DFT results

Crystal & Space group & Method & Heat of formation [eV per atom] \\
\hline
Tm4LuOsTe4 & P-1 & r2SCAN+rVV10 & -1.24 \\